{"compound": "Sb₄Te₃", "space_group": "C2/m", "system": "arsenic substitutional on antimony (site 4 of 4), 1 in 24", "method": "DFT-LDA", "ΔE_sub [eV]": 0.34}
{"compound": "Pb4SnSe5", "space_group": "C2/m", "method": "DFT (PBEsol)", "mean atomic volume [A^3/atom]": 28.0}
{"compound": "Hf₄AuGaN₂", "space_group": "P6̄m2", "system": "iron substitutional on gallium, 1 in 4", "method": "v2-sregTM", "remark": "doubtful: the run may have ended in a false, metastable or unconverged electronic or spin state", "density of states N(E) averaged over approximately EF ± 0.4 eV [states/eV per atom]": 0.486, "net spin magnetic moment per cell [Bohr magnetons]": 0.039, "maximum atom-resolved spin moment [Bohr magnetons]": 0.044}
{"compound": "La₄Ti₃O₁₂", "space_group": "R3̄", "system": "scandium substitutional on titanium (site 2 of 2), 1 in 6", "method": "r2SCAN meta-GGA", "unit-cell parameter a [Å]": 5.600, "c-axis lattice parameter [Å]": 26.19, "avg. dopant–NN distance (6 neighbors) [Å]": 2.081, "lattice volume change on a per-atom basis [%]": 1.280}
{"compound": "L10 AuCu", "space_group": "P4/mmm", "system": "Co substituting for Cu, 1 in 16", "method": "DFT-LDA", "density of states N(E) averaged over approximately EF ± 0.4 eV [states/eV per atom]": 0.384, "net spin magnetic moment per cell [Bohr magnetons]": 1.553, "maximum atom-resolved spin moment [Bohr magnetons]": 1.557}
{"compound": "Ca₂ZnGa₇", "space_group": "P4̄m2", "system": "neutral interstitial carbon, 30-atom cell, from the pure elements", "method": "r2SCAN+SOC", "remark": "doubtful: it includes the strain energy of another functional's geometry", "defect formation energy [eV]": 2.71}
{"compound": "Ti₂WAl", "space_group": "P4/mmm", "system": "gallium substitutional on aluminum, 1 in 8", "method": "optB86b-vdW", "remark": "doubtful: it includes the strain energy of another functional's geometry", "ΔE_sub [eV]": -0.20}
{"compound": "(101)-oriented CoCuSn₄ surface", "space_group": "P4/mmm", "system": "14.4 Å film", "method": "HSE12s", "remark": "doubtful: the cells may be in different spin or electronic states, so their differences needn't come from the stated change", "WF [eV]": 4.41}